DFT results

Q: What does r2SCAN+U+rVV10 give for MnCl₂ (manganese chloride) (Pnnm)?
A: The net spin moment is 0.00 μB per atom.

Task: estimate the r2SCAN+U result for LiMn₂F₅ (I4₁/amd).
Answer: net spin moment 0.00 μB per atom

Task: estimate the DFT (r2SCAN) result for Li3ZnAlS4 (P21).
Answer: net spin moment 0.00 μB per atom

Task: estimate the DFT (r2SCAN) result for TaGeAs (I4mm).
Answer: net spin moment 0.00 μB per atom

Q: What does r2SCAN+rVV10 give for RbAuBr₂ (R-3m)?
A: The net spin moment is 0.00 μB per atom.

Task: estimate the DFT (PBE) result for LiMn₆Ga₂Ge₄ (P6/mmm).
Answer: net spin moment 1.01 μB per atom

Q: What does r2SCAN+U give for layered perovskite potassium tetrafluoromanganate(II)?
A: The net spin moment is 0.00 μB per atom.

Q: What does DFT (PBE) give for PbBe₃O₄ (P-62c)?
A: The net spin moment is 0.00 μB per atom.